{"formula": "IrNbTa2", "sg": "P42/mmc, no. 131", "case": "Pt on the Ir site, on 1 of 8 sublattice sites", "xc": "optB88-vdW", "remark": "doubtful: it includes the strain energy of another functional's geometry", "substitution energy [eV]": 0.10}
{"formula": "Mo3Nb2Ta", "sg": "P4/mmm, no. 123", "case": "Ti on the Nb site, on 1 of 8 sublattice sites", "xc": "HSE06", "remark": "doubtful: it includes the strain energy of another functional's geometry", "substitution energy [eV]": 0.36}
{"formula": "PdCa4O6", "sg": "R-3c, no. 167", "case": "La on the Ca site (6-fold site), on 1 of 16 sublattice sites", "xc": "MS-B86bl", "remark": "doubtful: it includes the strain energy of another functional's geometry", "substitution energy [eV]": -0.13}
{"formula": "Al2In3AsSb4", "sg": "C2, no. 5", "case": "Bi on the Sb site (site 3 of 4), on 1 of 12 sublattice sites", "xc": "r²SCAN+SOC", "remark": "doubtful: it includes the strain energy of another functional's geometry", "substitution energy [eV]": 0.61}
{"formula": "VCaNaO4", "sg": "Cmcm, no. 63", "case": "Sn on the vanadium site, on 1 of 4 sublattice sites", "xc": "r²SCAN+D3(BJ)", "substitution energy [eV]": 7.05}
{"formula": "Mg2Sr2SiGe", "sg": "P4mm, no. 99", "case": "Zn on the Mg site, on 1 of 8 sublattice sites", "xc": "HSE06", "substitution energy [eV]": 0.32}
{"formula": "AlMo4GeC2", "sg": "P-6m2, no. 187", "case": "Sb on the Ge site, on 1 of 4 sublattice sites", "xc": "r²SCAN-L", "remark": "doubtful: it includes the strain energy of another functional's geometry", "substitution energy [eV]": 0.85}
{"formula": "Sn2RbCsO3", "sg": "R-3m, no. 166", "case": "P on the O site, on 1 of 12 sublattice sites", "xc": "r²SCAN+D3(BJ)", "remark": "doubtful: it includes the strain energy of another functional's geometry", "substitution energy [eV]": 5.05}
{"formula": "Al3Ga2In2As7", "sg": "Cm, no. 8", "case": "Mg on the Al site (site 3 of 3), on 1 of 9 sublattice sites", "xc": "LDA", "remark": "doubtful: it includes the strain energy of another functional's geometry", "substitution energy [eV]": 0.55}
{"formula": "ScYN2", "sg": "Pmm2, no. 25", "case": "Sb on the N site (site 6 of 8), on 1 of 16 sublattice sites", "xc": "HSE06", "substitution energy [eV]": 7.68}
{"formula": "Ga4Rh3", "sg": "R-3m, no. 166", "case": "Ir on the Rh site (14-fold site), on 1 of 12 sublattice sites", "xc": "OFR2", "remark": "doubtful: it includes the strain energy of another functional's geometry", "substitution energy [eV]": 0.54}
{"formula": "ditantalum pentoxide (Ta2O5)", "sg": "Cmmm, no. 65", "case": "Re on the Ta site, on 1 of 8 sublattice sites", "xc": "SCAN+rVV10", "remark": "doubtful: it includes the strain energy of another functional's geometry", "substitution energy [eV]": 6.20}
{"formula": "palmierite-type Nb2Ba3O8", "case": "Cs on the Ba site (4-fold site), on 1 of 6 sublattice sites", "xc": "PET-OMat-S (machine-learned potential)", "substitution energy [eV]": 4.43}
{"formula": "GaIn6As7", "sg": "I-4m2, no. 119", "case": "Hg on the In site (site 1 of 3), on 1 of 12 sublattice sites", "xc": "r²SCAN", "substitution energy [eV]": 1.55}
{"formula": "ordered WSe0.5Te1.5", "sg": "P-3m1, no. 164", "case": "P on the Se site, on 1 of 8 sublattice sites", "xc": "PET-OMat-S (machine-learned potential)", "remark": "doubtful: it includes the strain energy of another functional's geometry", "substitution energy [eV]": 0.86}
{"formula": "L12 Ni3Pt", "sg": "Pm-3m, no. 221", "case": "Rh on the Pt site, on 1 of 8 sublattice sites", "xc": "AM05", "remark": "doubtful: it includes the strain energy of another functional's geometry", "substitution energy [eV]": 0.44}
{"formula": "Al2In5NP6", "sg": "P1, no. 1", "case": "Ge on the P site (site 3 of 6), on 1 of 12 sublattice sites", "xc": "AM05", "remark": "doubtful: it includes the strain energy of another functional's geometry", "substitution energy [eV]": 1.90}
{"formula": "beta-As2Te3", "sg": "R-3m", "case": "Cd substituting for As, 1 in 14", "xc": "vdW-DF-cx", "remark": "doubtful: it includes the strain energy of another functional's geometry", "substitution energy [eV]": -0.24}
{"formula": "Al8Ni", "sg": "I4/mmm, no. 139", "case": "Si on the Al site (next to 11 Al and 1 Ni), on 1 of 24 sublattice sites", "xc": "GGA-PBEsol", "remark": "doubtful", "substitution energy [eV]": 0.19}
{"formula": "PdLa2Si3", "sg": "P6/mmm, no. 191", "case": "As on the Si site, on 1 of 12 sublattice sites", "xc": "HSE06", "substitution energy [eV]": -0.42}
{"formula": "Pd3NaGe2", "sg": "Imma, no. 74", "case": "Au on the Pd site (site 2 of 2), on 1 of 18 sublattice sites", "xc": "HSE06", "substitution energy [eV]": 1.19}
{"formula": "HfScN2", "sg": "P63/mmc, no. 194", "case": "C on the N site, on 1 of 16 sublattice sites", "xc": "GGA-PBEsol", "substitution energy [eV]": 2.30}
{"formula": "Cd6MgTe7", "sg": "Cm, no. 8", "case": "Ga on the Cd site (site 3 of 3), on 1 of 12 sublattice sites", "xc": "HSE06", "substitution energy [eV]": 1.32}
{"formula": "chalcopyrite copper gallium ditelluride", "case": "Au on the Ga site, on 1 of 8 sublattice sites", "xc": "rev-vdW-DF2", "remark": "doubtful: it includes the strain energy of another functional's geometry", "substitution energy [eV]": 1.10}
{"formula": "germanium disulphide (GeS2)", "sg": "Fdd2, no. 43", "case": "Mg on the Ge site (site 1 of 2), on 1 of 12 sublattice sites", "xc": "GGA-PBEsol", "substitution energy [eV]": 0.89}
{"formula": "rutile iridium(IV) oxide", "case": "Sr on the Ir site, on 1 of 8 sublattice sites", "xc": "GGA-PBEsol", "substitution energy [eV]": -1.75}
{"formula": "BiY2O2", "sg": "I4/mmm, no. 139", "case": "In on the Bi site, on 1 of 5 sublattice sites", "xc": "MACE-MPA-0 (machine-learned potential)", "substitution energy [eV]": 0.76}
{"formula": "Bi2AcLi2K", "sg": "P-3m1, no. 164", "case": "Pd on the Li site, on 1 of 8 sublattice sites", "xc": "rev-vdW-DF2", "remark": "doubtful: it includes the strain energy of another functional's geometry", "substitution energy [eV]": 0.56}
{"formula": "Rh2Pd", "sg": "P-3m1", "case": "Au substituting for Pd, 1 in 9", "xc": "LDA", "remark": "doubtful: it includes the strain energy of another functional's geometry", "substitution energy [eV]": 0.23}
{"formula": "AuV4C2S", "sg": "P-6m2, no. 187", "case": "Ni on the vanadium site (site 2 of 2), on 1 of 16 sublattice sites", "xc": "PET-OMat-S (machine-learned potential)", "substitution energy [eV]": 1.59}
{"formula": "Ir2Si", "sg": "Pnma", "case": "Li substituting for Si, 1 in 8", "xc": "r²SCAN", "substitution energy [eV]": 1.20}
{"formula": "In5NiLa3", "sg": "P31m, no. 157", "case": "Sn on the In site (9-fold site), on 1 of 15 sublattice sites", "xc": "r²SCAN+SOC", "remark": "doubtful: it includes the strain energy of another functional's geometry", "substitution energy [eV]": -0.39}